RPBE at r2SCAN's lattice predicts that a nitrogen–lithium defect pair (N_O–Li_Ga) in β-Ga2O3 (C2/m) (charge +2, at a 3-fold site of O and a 4-fold site of Ga, C1 symmetry) has an average distance between the defect N and its 2 neighbouring O atoms in a supercell of 80 lattice sites sampled at a single k-point of 1.355 Å and a smallest bond length r(Li–O) at the defect centre (80-site cell, one-point Brillouin-zone sampling) of 1.761 Å.